Computed values

When a Co atom (bonded to 7 C, and to W of the surface) of intact adsorbed CoCp(CO)2 on W(110) (clean surface) (adsorption density 0.88 nm⁻²) is calculated with r2SCAN+rVV10 (remark: at best metastable, as a reacted form is lower), the shortest bond length Co-C is 1.92 Å, the longest bond length Co-C is 2.09 Å, the bond length Co-W (to the surface) is 2.60 Å and the height above the adsorbate-free surface's top heavy atom is 2.2 Å.